First-principles data

compound  symmetry  system  method  remark  result
reaction MoOCl4(g) + Si3H8(g) → MoSi2(s) + SiCl4(g) + 3 H2(g) + H2O(g)  -  -  ωB97M-V with measured sublimation enthalpies and rev-vdW-DF2's formation energy of the solid  this method missed its lab check  reaction enthalpy at 298 K -6.52 eV
Ge substituted at the Ru position in non-crystalline Ru46W28N26  -  sample mean, one value per site  PBEsol on r2SCAN geometries  not checked against measurements; a learned potential made the glass; only 1 site gave a value; sites were chosen for an easy hop of the host's atom  barrier to hop into a neighbouring Ru vacancy 0.13 eV; activation energy of the vacancy hop relative to Ru's own (barrier difference less binding) -0.82 eV
gallium arsenide (GaAs)  -  H–N complex (H_i–N_As), 0 charge state, S = 1/2, near-C3v symmetry  r2SCAN on HSE06 geometries  -  net spin on all the As atoms 0.27 electrons; net spin on all the Ga atoms 0.47 electrons; net spin on all the H atoms 0.19 electrons; net spin on all the N atoms 0.08 electrons
initially bare amorphous InGaZnO4, then with 3.4 HBr per nm² added  -  recoil ejection of Br from the surface, outward normal impulse on an outermost bromine atom bound to 1 surface indium atom, 1.16 nm² simulation cell at 0 K  r2SCAN  not checked against measurements; a learned potential made the glass  frozen-atom removal energy (to take neutral Br far away with every atom frozen) 3.78 eV
GaN(10-10), with one NH2 on each top Ga and one H on each top N, after adsorbing 8.1 HCl per nm²  -  0.99 nm² cell  r2SCAN+rVV10  -  shift of the vacuum level from the unmodified surface (against the potential deep in the slab) 1.78 eV
InP (F-43m) at a substitutional Al doping level of 6.1×10²⁰ cm⁻³ (In-site dopant fraction x = 3.12%)  -  periodically repeated neutral impurity, at the pure host's r2SCAN+rVV10 lattice constants, SOC not included  HSE06 on r2SCAN geometries  this method missed its lab check  computed change in the band gap on doping (between the host-like band edges) 0.029 eV
monoclinic HfO2  P21/c  Ca on Hf's site next to F on O's site, charge -1, on the O site with 3 Hf at 2.04 to 2.14 Å  r2SCAN  -  Bader charge of Hf (one atom 3.1 Å from the defect's centre) 2.65 e; Bader charge of O (one atom 3.1 Å from the defect's centre) -1.30 e; Bader charge of O (one atom 3.3 Å from the defect's centre) -1.35 e; Bader charge of Hf (one atom 3.3 Å from the defect's centre) 2.63 e; Bader charge of O (mean over 2 atoms 3.4 Å from the defect's centre) -1.35 e; Bader charge of Hf (one atom 3.4 Å from the defect's centre) 2.63 e
bixbyite indium oxide  -  F–Mg complex (F_i–Mg_In), charge -1, spin 1/2, on the In site with 6 O at a mean 2.18 Å, about C1 symmetry, nucleus: Mg with 6 O at 2.01 to 2.20 Å, part of the defect, 2.01 Å from the atom with the most spin  r2SCAN on HSE06 geometries  a lower, rearranged state exists  quadrupole coupling eQVzz/h of ²⁵Mg -8.29 MHz; net spin on the atom (in its Voronoi cell) -0.005 electrons
Ru(0001) with a quarter monolayer of atomic oxygen adsorbed at hcp hollows in a (2×2) arrangement  -  F atom (bonded to S, and to Ru of the surface; one of 2 alike) of intact adsorbed SF4, surface concentration Γ = 0.99 nm⁻²  r2SCAN ΔSCF on r2SCAN+rVV10 geometries  not checked against measurements; at best metastable, as a reacted form is lower; a bond of the surface opens  core-level F 1s binding-energy shift (relative to F bonded to S in gaseous SF4, F-S 1.66 Å, after adding the adsorbate-free surface's work function) -3.71 eV; initial-state part of the F 1s shift (relative to F bonded to S in gaseous SF4, F-S 1.66 Å, after adding the adsorbate-free surface's work function) 0.02 eV; final-state (screening) part of the F 1s shift (relative to F bonded to S in gaseous SF4, F-S 1.66 Å, after adding the adsorbate-free surface's work function) -3.73 eV
near-interface C interstitial in nitrided SiO2/4H-SiC on the polar faces  -  1.8 Å into the amorphous SiO2 from interface 1, the Si face, (0001), of 4H-SiC against nitrided SiO2, bonded to 1 C + 1 H at charge +2, bonded to 1 C + 2 Si at charge -2  r2SCAN  one site in one model; a metastable level in HSE06; its rebonding leaves an atom further out short of a bond; the defect moves or rebonds away from this site; not converged with the cell's size; the same calculation in HSE06 missed its lab check  transition level above valence band of 4H-SiC (+2/+1) 0.25 eV
unsupported 6-cation-layer (010) slab cleaved from ferroelectric o-Hf0.5Zr0.5O2 (Pca21)  -  polar c axis, alternating Hf and Zr planes, 2 O adsorbed as peroxide on each surface per 27 Å² cell  r2SCAN+rVV10  not checked against measurements  polar displacement of the cations relative to the anions in the film's middle (out-of-plane magnitude) 0.004 Å
gas-phase dissociation W(vtms)(CO)4 → W(vtms)(CO)3 + CO  -  vtms: vinyltrimethylsilane  PBE0-D3(BJ)//ωB97X-D3(BJ)  not checked against measurements  bond dissociation energy at 0 K 1.63 eV
beta-silicon nitride  -  Ir at the Si position, charge 0, spin 1/2, about Cs symmetry, nucleus: Ir with 5 N at 1.86 to 2.49 Å, part of the defect and with the most spin  HSE06  transition-metal guests' couplings missed their lab check; much of the isotropic part may be the PAW potential's error; the PAW potential made test molecules' isotropic parts too large; the orbital term is left out, and may be large; the isotropic part lacks core polarization; in a test radical the isotropic part was over 25% off the all-electron value  principal ¹⁹³Ir hyperfine value (smallest in size) -7.47 MHz; principal ¹⁹³Ir hyperfine value (middle in size) -52.1 MHz; principal ¹⁹³Ir hyperfine value (largest in size) -88.9 MHz
AlN(10-10) surface with every top-layer Al capped by one NH2 and every top-layer N capped by one H  -  reaction N-H* + AlHMe2 → N-AlMe2* + H2 (first ligand exchange), surface supercell of 0.93 nm²  RPBE//r2SCAN+rVV10  r2SCAN+rVV10 missed its lab check on barriers  activation barrier (from the adsorbed state) 0.79 eV; transition-state energy (relative to the separated reactants) 0.09 eV; reverse barrier (from an intermediate) 0.22 eV
amorphous In-Ga-O with In:Ga = 1:2  -  O atom (bonded to 1 In and 2 Ga; 3.50 Å from the defect) at interstitial H (charge -1; as a hydroxyl; nearest metals Ga at 2.4 Å, In at 2.7 Å, Ga at 2.8 Å, Ga at 3.1 Å and Ga at 3.2 Å)  r2SCAN  not checked against measurements; a learned potential made the glass; metals trap two of the electrons, and in HSE06 such forms are almost never as stable as charge +1; includes a lasting rearrangement of the glass; without the cell's charged background, about 0.2 eV higher per unit of positive charge; with the core hole its sign may differ  initial-state O 1s binding-energy shift (relative to its element's mean in the defect-free film) -0.78 eV; initial-state O 1s binding-energy shift (relative to the same atom without the defect) 0.05 eV
reaction Cu(acac)2(g) + SiH4(g) → Cu(s) + SiH3OC(CH3)(CHC(CH3)(O))(g) + CH3CHCH2(g) + 1/2 C2H4(g) + CO2(g)  -  acac: acetylacetonate  optB88-vdW//rev-vdW-DF2  this method missed its lab check, putting depositions too far uphill  electronic reaction energy -0.69 eV; reaction free energy with each gas at 1 bar (200 °C) -1.88 eV; reaction free energy with each gas at 1 bar (300 °C) -2.13 eV; reaction free energy with each gas at 1 bar (400 °C) -2.37 eV
amorphous indium gallium zinc oxide with an atomic ratio of In:Ga:Zn = 2:1:3  -  O atom (neighbours Zn at 1.88 Å (which has 4 O), Zn at 1.90 Å (4 O), In at 2.15 Å (5 O); 3.49 Å from the defect) at an O vacancy holding one H (charge -1; as H on metal; the missing O was bonded to 3 In and 1 Zn; nearest metals In at 2.0 Å, Zn at 2.4 Å, In at 2.4 Å, In at 2.5 Å and Zn at 2.9 Å)  LAK on r2SCAN geometries  such values missed their lab check; a learned potential made the glass; metals trap two of the electrons, and in HSE06 such forms are almost never as stable as charge +1; includes a lasting rearrangement of the glass  quadrupole coupling C_Q of ¹⁷O 3.79 MHz; field-gradient asymmetry η 0.67
titanium digermanide (TiGe2)  Fddd  C54-type cell with b the shortest axis and c the longest  r2SCAN  -  Bader charge of Ti (on the site beside 10 Ge) 1.24 e; Bader charge of Ge (on the site beside 5 Ti and 5 Ge) -0.62 e
amorphous indium gallium zinc oxide with an atomic ratio of In:Ga:Zn = 1:1:2  -  H atom (of a hydroxyl; nearest O at 0.988 and 2.45 Å; its O has Zn at 1.98 Å (which has 4 O), In at 2.27 Å (5 O), In at 2.31 Å (5 O); H at 1.59 Å) at two interstitial H from a split H2 (charge 0; as one H on metal and a hydroxyl; the metals nearest to either H are Zn at 1.6 Å, Zn at 2.5 Å, In at 2.6 Å, In at 2.6 Å and In at 2.8 Å)  r2SCAN  such values missed their lab check, which had only other elements; a learned potential made the glass  quadrupole coupling C_Q of ²H 0.227 MHz; field-gradient asymmetry η 0.01
the gas-phase ligand exchange Si(CH3)4 + SiH3N(CH3)2 → Si(CH3)3(N(CH3)2) + SiH3CH3  -  -  transition-state theory with Eckart tunneling on ωB97M-V//ωB97X-D3(BJ)  not checked against measurements  log10 of the reaction probability per collision (100 °C, high-pressure limit) -36.5; log10 of the reaction probability per collision (200 °C, high-pressure limit) -30.3; log10 of the reaction probability per collision (300 °C, high-pressure limit) -26.3; log10 of the reaction probability per collision (400 °C, high-pressure limit) -23.4
gas-phase ligand-exchange TS for ScBr3 + SiCl(CH3)3 → ScBr2Cl + SiBr(CH3)3  -  singlet PES  ωB97X-D3(BJ)  -  Si-Br distance (forming bond) 2.83 Å; Si-Br Mayer bond order (forming bond) 0.36
Zn solute atom at the [001] symmetric tilt Σ5 (310) grain boundary in face-centred cubic Al  -  solute concentration at the boundary of 1 atom/1.01 nm²  RPBE  the same calculation in r2SCAN missed its lab check  segregation energy from a substitutional site in bulk Al (negative if bound) (most stable site) -0.13 eV
the reaction CH2CCHCCH* → CH2CCHC* + CH* on Sc/Si-terminated ScSi(010) (axes c < a < b)  -  -  optB88-vdW//rev-vdW-DF2  the same calculation in rev-vdW-DF2 missed its lab check  activation barrier from the adsorbed reactant 1.11 eV; energy of the transition state relative to the gas-phase reactant -2.51 eV
WSi2  I4/mmm  Re on Si's site  r2SCAN  not checked against measurements; may not be converged with the cell's size  solution energy (against bulk Re and bulk Si) 4.02 eV